DFT results

α-cristobalite SiO2(101) with 4.9 single Si-OH groups per nm², reaction O-H* + V(NMe2)4 → O-V(NMe2)3* + HNMe2 (first ligand exchange), surface cell area 1.63 nm² by r²SCAN+rVV10 → V-O bond length of the newly formed bond in the product 1.86 Å
gaseous CrO2(OH)(OtBu), name: (tert-butoxo)(hydroxo)dioxochromium by r²SCAN-D4//ωB97X-D3(BJ) (remark: not checked against measurements; the double hybrid and the other functionals disagree) → first vertical ionization energy 10.10 eV, electron affinity (vertical) 1.25 eV, adiabatic electron affinity (AEA) 2.24 eV, VDE of the anion 3.01 eV